Calculations on hydrogen in an interstitial position neighboring a fluorine dopant on an oxygen site in orthorhombic HfO₂ (Pca2₁, No. 29) (C1-symmetric defect at the 3-fold O site, q = 0) with RPBE at r²SCAN's lattice yield a minimum H-Hf bond distance at the defect site of 1.953 Å and a fluorine–hydrogen bond distance in the defect center of 2.022 Å.
With DFT-r2SCAN, we obtain for a vacancy of O next to interstitial H in HfSiO4 (I41/amd) (charge -1, C1 symmetry) a minimum H-Hf bond distance at the defect site of 1.919 Å and a net spin magnetic moment of 0 μB.